First-principles data

Ba5Ga5Si in P-6m2, neutral Si interstitial, 33-atom cell by r2SCAN => electronic density of states near the Fermi level (within about 0.4 eV) 0.408 states/eV per atom